formula	space group	system	method	remark	highest phonon wavenumber at q = 0 (without LO–TO splitting) [cm^-1]
Ge3Si3C2	Pmm2	-	r²SCAN	without LO-TO splitting	635
D023 Pd3In	-	+1% biaxial strain in the (100) plane	r²SCAN	without LO-TO splitting	196